First-principles data

trigonal CsAu3O2 in #164 was studied in PBE+U, where its lowest optical phonon at the zone centre (negative if imaginary) equals 20.69 cm⁻¹.